Computed values

Within PET-OMAD-S (machine-learned potential), YAlN<sub>2</sub> in P3m1 is found to have a ΔH<sub>f</sub> of -1.34 eV/atom.
Within rev-vdW-DF2, GeSi<sub>8</sub>C<sub>3</sub> in Cm (+1% uniaxial strain along [001]) is found to have a mean density of states in a window of roughly ±0.4 eV centred on E<sub>F</sub> of 0.115 states/eV per atom.
scacchite (MnCl2) in R-3m was studied in vdW-DF-C09 (remark: not the ground state), where its Hill shear modulus equals 14.62 GPa, its modulus of elasticity (Hill average) equals 37.72 GPa, its elastic stiffness constant C<sub>11</sub> equals 70.06 GPa, its elastic stiffness constant C<sub>12</sub> equals 23.99 GPa, its elastic stiffness constant C<sub>13</sub> equals 15.83 GPa and its elastic stiffness constant C<sub>33</sub> equals 35.45 GPa.
Within MACE-MPA-0 (machine-learned potential), CoNiGeSi in P2<sub>1</sub>/m (-1% biaxial strain in the (010) plane) is found to have an atomic volume of 12.6 Å³/atom.
Within PBE+U, Gd<sub>4</sub>Co<sub>7</sub>Ge<sub>6</sub> in Im-3m is found to have an a-axis lattice constant of 8.202 Å.
Within HSE06@PBE, In<sub>4</sub>Te<sub>2</sub>SeS in P3m1 (+0.75% biaxial strain in the (0001) plane) is found to have a calculated VBM–CBM gap of 0.56 eV.
Within PET-OMAD-S (machine-learned potential), 3R-copper aluminum oxide (-2.4% biaxial strain in the (0001) plane) is found to have an elastic strain energy of 13.18 meV per atom and an average in-plane stress (tensile positive) of -9.318 GPa.
fcc indium was studied in PET-OMat-S (machine-learned potential), where its elastic stiffness constant C<sub>11</sub> equals 26.82 GPa, its elastic stiffness constant C<sub>12</sub> equals 38.36 GPa and its elastic stiffness constant C<sub>44</sub> equals 21.04 GPa.
In<sub>2</sub>GaAlS<sub>6</sub> in P-6m2 (at 4 GPa) was studied in DFT-PBEsol, where its a-axis lattice constant equals 3.890 Å, its unit-cell parameter c equals 15.08 Å, its volumetric mass density equals 4.358 g/cm^3, its nearest-neighbor distance averaged over all atoms equals 2.392 Å, its minimum first-shell coordination distance d<sub>min</sub> of S equals 2.246 Å and its d<sub>max</sub> from S to its first coordination shell equals 2.620 Å.
Within DFT-PBEsol, Ga<sub>3</sub>AsSb<sub>2</sub> in I-4m2 (-1.2% uniaxial strain along [001]) is found to have an elastic strain energy of 0.734 meV per atom and a tension-positive uniaxial stress of -0.682 GPa.
Within DFT-PBE, Cd<sub>7</sub>S<sub>6</sub>Se in R3m (-1% biaxial strain in the (0001) plane) is found to have a calculated VBM–CBM gap of 0.65 eV.
A two-dimensional crystal of Nb<sub>2</sub>MoWS<sub>8</sub> (-1% biaxial strain in its plane) was studied in DFT (LDA), where its E<sub>vac</sub> − E<sub>CBM</sub> equals 6.11 eV.
InGa2Al3P6 in P31m was studied in PET-MAD-S 1.6 (machine-learned potential), where its lowest zone-center optical phonon frequency (negative if imaginary) equals 88.22 1/cm.
PtCu<sub>2</sub>Al in R-3m was studied in DFT-PBEsol, where its volumetric mass density equals 10.93 g/cm^3, its nearest-neighbor distance averaged over all atoms equals 2.569 Å, its a-axis lattice constant equals 2.721 Å, its unit-cell parameter c equals 24.81 Å and its average distance from the Pt site to its 12 nearest neighbors equals 2.687 Å.
Sc2GaAlN4 in R3m (at 6 GPa) was studied in DFT-PBE, where its harmonic average of the effective mass of holes over crystal directions equals 0.666 mₑ.
Within DFT (r2SCAN), ZrO<sub>2</sub> (zirconia) in P4<sub>2</sub>/nmc is found to have a mean electronic dielectric constant ε<sub>∞</sub> of 5.104. When it is measured, the electronic permittivity is 4.9 (tetragonal, average over directions).
Within DFT-PBEsol, SiO<sub>2</sub> (silica) in P4<sub>1</sub>2<sub>1</sub>2 (at 4 GPa) is found to have a static dielectric constant κ of 4.6. In the lab, SiO2 (cristobalite, P41212) at ambient pressure shows a static permittivity of 3.81 (ceramic, microwave frequency).
Within DFT (r2SCAN), Al<sub>3</sub>InN<sub>4</sub> in Amm2 (Imm2 order) is found to have an atomic volume of 11.6 Å³/atom.
Ti<sub>2</sub>HgCd in Fm-3m was studied in MACE-MPA-0 (machine-learned potential), where its ΔH<sub>f</sub> equals 0.06 eV/atom.
Within DFT (r2SCAN), Ge2Si in P3m1 is found to have an atomic volume of 21.8 Å³/atom.
Within DFT (r2SCAN), K<sub>3</sub>RbO<sub>2</sub> in Pn-3m (at 4 GPa) is found to have an atomic volume of 20.5 Å³/atom.
Within DFT-PBE, AlInGa2O6 in R3 (remark: doubtful) is found to have a harmonic average of the effective mass of holes over crystal directions of 1.615 mₑ.
NbCrCN in P3m1 (on the lattice of NbWCN) was studied in WC+SOC (remark: doubtful), where its mean density of states in a window of roughly ±0.2 eV centred on E<sub>F</sub> equals 0.238 states/eV per atom and its average v<sub>F</sub> equals 2.234 10⁵ m/s.
Within DFT (LDA), YRh<sub>3</sub>C in Pm-3m (+3% uniaxial strain along [111], other dimensions held) is found to have a lowest zone-center optical phonon frequency (negative if imaginary) of 90.88 1/cm.